First-principles data

MoCrC (space group No. 156), neutral chromium self-interstitial (Cr_i), 27-atom simulation cell; DFT (r2SCAN); maximum displacement of a host atom from its unrelaxed position 0.253 Å